| crystal | system | method | remark | result |
|---|---|---|---|---|
| clean, distorted cubic TaN(100) surface | Xe atom (bonded to Ta of the surface) of reacted XeF2 (split into Xe (on Ta) and 2 × F (on Ta)), coverage 0.65 per nm² | RPBE ΔSCF on r2SCAN+rVV10 geometries | not checked against measurements; the thin slab distorts; the surface is metastable, as it has a lower form; the slab is probably too thin, so it may be 0.4 eV off; other products may be lower | core-level Xe 3d5/2 binding-energy shift (relative to Xe bonded to 2 F in gaseous XeF2, after adding the adsorbate-free surface's work function) -4.92 eV |
| 4H-SiC(0001), with one H on each top Si atom | Xe atom (no bond to the surface) of reacted XeF2 (split into Xe (with no bond to the surface), HF (with H from the slab, with no bond to the surface) and F (on Si)), coverage 1.02 per nm² | PBEsol ΔSCF on r2SCAN+rVV10 geometries | not checked against measurements; other products may be lower | core-level Xe 3d5/2 binding-energy shift (relative to Xe bonded to 2 F in gaseous XeF2) -4.36 eV |
| Ru(0001), with a full layer of H in fcc hollows | Xe atom (no bond to the surface) of reacted XeF2 (split into Xe (with no bond to the surface), F (on Ru) and HF (with H from the slab, with no bond to the surface)), coverage 0.99 per nm² | r2SCAN ΔSCF on r2SCAN+rVV10 geometries | not checked against measurements; other products may be lower | core-level Xe 3d5/2 binding-energy shift (relative to Xe bonded to 2 F in gaseous XeF2, after adding the adsorbate-free surface's work function) -4.90 eV; initial-state part of the Xe 3d5/2 shift (relative to Xe bonded to 2 F in gaseous XeF2, after adding the adsorbate-free surface's work function) -3.58 eV; final-state (screening) part of the Xe 3d5/2 shift (relative to Xe bonded to 2 F in gaseous XeF2, after adding the adsorbate-free surface's work function) -1.32 eV |
| clean (010)-oriented NiSi surface (Pnma convention, b shorter than a and c) | Xe atom (bonded to Ni of the surface) of reacted XeF2 (split into Xe (on Ni) and 2 × F (on Si)), coverage 0.89 per nm² | RPBE ΔSCF on r2SCAN+rVV10 geometries | not checked against measurements; the thin slab distorts; the surface is metastable, as it has a lower form; other products may be lower | core-level Xe 3d5/2 binding-energy shift (relative to Xe bonded to 2 F in gaseous XeF2, after adding the adsorbate-free surface's work function) -4.70 eV |